First-principles data

Calculations on MgNiO2 [P4/nmm] with r2SCAN+U yield a calculated density of 5.18 g/cm^3 and an energy relative to competing phases of 12 meV per atom. Calculations on Tb3Al [P63/mmc] with r2SCAN yield a modulus of rigidity (G) of 34 GPa and a modulus of elasticity of 84 GPa. With r2SCAN, we obtain for MgSnF6 (magnesium hexafluorostannate) [R-3] a magnetic moment of 0.0 μ_B/atom. Calculations on CsZnAlAs2 [I-4m2] with r2SCAN yield a magnetic moment of 0.0 μ_B/atom. Calculations on ordered Sr0.5Ca0.5TaNbO6 [P2/c] with r2SCANh yield a volume per atom of 13 A^3/atom. With r2SCAN+rVV10, we obtain for the KVCl6 (301) surface [I-4] a surface formation energy of 0.1 J m-2. With r2SCAN, we obtain for Mn2FeN3 [I4/mmm] a calculated density of 6.27 g/cm^3, an energy relative to competing phases of 79 meV per atom, a cohesive energy of 4.61 eV per atom and a DOS(EF) of 0.38 per eV per atom. With r2SCAN+rVV10, we obtain for LaPt3Se4 [Pm-3n] a modulus of rigidity (G) of 30 GPa and a modulus of elasticity of 82 GPa. Calculations on ordered Rb0.5Na0.5AlC2N4 [P2_12_12] with r2SCAN yield a maximum directional lattice thermal conductivity at 300 K from the Boltzmann transport equation with r2SCAN of 2.31 W/(m·K). Calculations on ZnGaNOF6 [Pnma] with r2SCAN+rVV10 yield a bulk modulus K of 29 GPa. With r2SCAN, we obtain for the (11-22) surface of Mn5Si3-type Zr5Si3 [P63/mcm] a WF of 3.6 eV. With r2SCAN+rVV10, we obtain for ZrTa2S6 [P-31m] a calculated density of 5.82 g/cm^3, an energy relative to competing phases of 44 meV per atom, a cohesive energy of 5.93 eV per atom and a DOS(EF) of 0.42 per eV per atom. Calculations on β-LiRhO2 with HSE06 with spin-orbit coupling where it matters, at 300 K yield a m*_DOS,h (HSE06) of 12.56 mₑ. With PBEsol, we obtain for PaAsSe [P4/nmm] a bulk modulus K of 108 GPa. With r2SCAN, we obtain for Ta2MoCN2 [P3m1] a calculated density of 12.91 g/cm^3, an energy relative to competing phases of 68 meV per atom, a cohesive energy of 7.35 eV per atom and a DOS(EF) of 0.12 per eV per atom. When CrF3 (R-3c) is measured, the bulk modulus is 29.2 GPa. With r2SCAN+U, we obtain for CrF3 (chromium trifluoride) [Cmcm] a bulk modulus K of 45 GPa. With HSE06, we obtain for ordered Be2Ge0.5Si0.5Se2 [R3m] a calculated direct band gap of 2.63 eV. Calculations on ordered Mg0.5Zn0.5Sc3Ti4N8 [P222] with r2SCAN yield a magnetic moment of 0.0 μ_B/atom. Calculations on the Mn2GaCr3Se8 (0001) surface [R-3m] with r2SCAN yield a surface formation energy of 0.6 J m-2. Calculations on BiCuO2 [P2_1/m] with r2SCAN+U yield a heat of formation of -1.1 eV per atom. With r2SCAN+rVV10, we obtain for the NaSbTe2 (210) surface [Fd-3m] a surface formation energy of 0.4 J m-2. Calculations on the ordered Sc0.2Al0.8N (11-20) surface [R3m] with r2SCAN yield a valence band maximum below the vacuum level of 5.0 eV. Calculations on Ti6Os5Hg [P4/mmm] with r2SCAN yield a ρel-ph (T = 300 K, lowest-resistivity direction) of 25.42 μΩ cm, an electrical resistivity anisotropy ratio (max/min) of 8.08, a ρph(77 K) from Ziman's formula with r2SCAN of 6.62 μΩ cm, a temperature coefficient of the phonon-limited resistivity at 300 K in r2SCAN of 0.358 % per K, a τ_Drude (300 K, r2SCAN) of 16.6 fs and a plasma energy ħω_p (r2SCAN) of 2.87 eV. With r2SCAN, we obtain for CsKAs [P63/mmc] an ε_elec from r2SCAN of 6.46. With r2SCAN+U, we obtain for La2Cu2O5 [Pnma] a calculated density of 5.53 g/cm^3 and an energy relative to competing phases of 47 meV per atom. In experiments on Hf0.5Ti0.5O2 (Pbcn), the density is 7.21 g/cm³. With r2SCAN, we obtain for ordered Hf0.5Ti0.5O2 [I4_1/a] a calculated density of 7.57 g/cm^3, an energy relative to competing phases of 19 meV per atom and a cohesive energy of 7.28 eV per atom. Calculations on the BaBe8As2P4 (001) surface [Immm] with r2SCAN+rVV10 yield a surface formation energy of 0.8 J m-2. With r2SCAN+rVV10, we obtain for MgTe [F-43m] a magnetic moment of 0.0 μ_B/atom. With the Boltzmann equation for a metal (on r2SCAN's electron-phonon coupling, with PBEsol's spin-orbit correction), we obtain for ScHfN2 [R-3m] (spin-orbit: if heavy) a ρph(300 K) from r2SCAN with any SOC correction of 11.17 μΩ cm, a lowest principal value of ρe-ph at 300 K from r2SCAN with any correction for spin-orbit interaction of 11.06 μΩ cm, a resistivity anisotropy ρ_max/ρ_min (r2SCAN, with any spin-orbit correction) of 1.01, an electron mean free path at 300 K of 9.7 nm, a Drude momentum relaxation time of electrons at 300 K in r2SCAN, with any spin-orbit coupling correction included of 9.6 fs and an electrical resistivity of a square nanowire 8 nm wide at 300 K (r2SCAN, with any SOC correction) of 25.1 μΩ cm. With r2SCAN+rVV10, we obtain for LaTh3Te4 [P4/mmm] a modulus of rigidity (G) of 53 GPa and a modulus of elasticity of 130 GPa. With PBEsol, we obtain for Nb3W [Fm-3m] a magnetic moment of 0.0 μ_B/atom. With HSE06, we obtain for Rb3Ag2GaS4 [P21/c] a calculated electronic band gap of 3.0 eV.